Calculated properties

Ga5Al3P5As3 (P3m1); DFT-PBEsol; theoretical smallest direct gap 1.017 eV
ZrSi2Ge3 (P3m1); DFT-PBEsol; density of states within about 0.4 eV of the Fermi level 0.460 states/eV per atom
ordered CdS0.4Se0.6 (Imm2); MS1; theoretical band gap 1.13 eV
ZrW2C (P63/mmc); HSE12s+SOC; volume 14.8 Å³/atom
ScAgSe2 (P3m1); PBEsol on HSE06 bands+SOC; electron mobility at 300 K (mean over directions) 21.06 cm²/(V s); electron mobility at 300 K (in the basal plane) 21.46 cm²/(V s); electron mobility at 300 K (along c) 20.26 cm²/(V s); hole mobility at 300 K (mean over directions) 105.4 cm²/(V s); hole mobility at 300 K (in the basal plane) 121.2 cm²/(V s); hole mobility at 300 K (along c) 73.67 cm²/(V s)
MoWB (Cmcm); DFT-HSE06; formation energy -0.33 eV/atom
ReRhCoSi (F-43m), on the lattice of MnRhCoSi; OFR2; magnetic moment 0.37 μB/atom
TbY2Si6 (R-3m); DFT-PBEsol (remark: not the ground state); bulk modulus 92 GPa
BaSrCa2Sb2O (I4mm), -1.2% biaxial strain in the (001) plane; rSCAN; energy relative to the unstrained cell 3.067 meV/atom; mean in-plane stress, positive in tension -1.348 GPa
ordered PbS0.6Se0.4 (C2/m); DFT-r2SCAN; lattice constant a 14.19 Å; lattice constant b 4.280 Å; lattice constant c 10.50 Å; density 7.718 g/cm³; mean distance to the nearest neighbour 2.997 Å; β of the conventional cell 119.5 °
SnSi7C8 (R3m); PET-OMat-S+D3(BJ) (machine-learned potential); formation energy -0.10 eV/atom
ordered In0.5Ga0.5S (R3m); HSE06+D3(BJ); theoretical smallest direct gap 1.976 eV
chalcopyrite BeGeN2; DFT-PBEsol; elastic Debye temperature 846.0 K
hcp Fe, (11-20) in-plane biaxial strain of +1.5%; EAM (force field) (remark: without LO-TO splitting); highest zone-center phonon 196 cm-1
TaWMo4 (Cmmm), (010) in-plane biaxial strain of -1%; EAM (force field); energy relative to the unstrained cell 4.588 meV/atom; mean in-plane stress, positive in tension -4.603 GPa
PtNi3O6 (R3), (0001) in-plane biaxial strain of +2%; DFT-r2SCAN; largest spin moment on one atom 1.611 μB; energy relative to the unstrained cell 8.425 meV/atom; mean in-plane stress, positive in tension 6.897 GPa
BaPdGe3 (Fmm2); PET-OMat-S (machine-learned potential); volume 22.4 Å³/atom
PdCl4 (I41md); DFT-r2SCAN; formation energy -0.40 eV/atom
HfZrCu (I4mm); DFT-HSE06 (remark: doubtful: it includes the strain energy of another functional's geometry); formation energy -0.13 eV/atom
TiZrPtS6 (P3m1); r²SCAN+D3(BJ); elastic constant C13 13.65 GPa; elastic constant C33 38.21 GPa; elastic constant C44 14.74 GPa; Poisson's ratio (Hill average) 0.218
BaRuTe (P-6m2); DFT-PBEsol; density of states within about 0.2 eV of the Fermi level 1.139 states/eV per atom; Drude plasma energy (mean over directions) 4.330 eV; Drude plasma energy (in the basal plane) 5.262 eV; Drude plasma energy (along c) 0.929 eV; resistivity times mean free path, ρλ (mean over directions) 12.07 10⁻¹⁶ Ω m²; resistivity times mean free path, ρλ (in the basal plane) 8.195 10⁻¹⁶ Ω m²
ordered Sn0.4Ge0.6Se0.4Te0.4S0.2 (Cm); B3PW91 (remark: doubtful: it includes the strain energy of another functional's geometry); energy of mixing from Sn2Ge3Se2Te3 and Sn2Ge3Se2S3 in the Cm structure 23.65 meV/atom
BiCuO4 (Cmmm), +0.5% biaxial strain in the (001) plane; DFT-PBEsol; lowest optical phonon at the zone centre (negative if imaginary) 114.7 cm⁻¹
Cd5ZnS4Se2 (P3m1); DFT-r2SCAN; electron effective mass 0.14 m_e